Simulation summary

Q: What does r2SCAN+rVV10 give for a 4-atom Sb cluster on Si(111), with one H on each top Si atom (lowest form found, unreacted with the surface) (remark: this method missed its lab check)?
A: The binding energy per atom relative to free atoms (positive = bound) is 2.36 eV.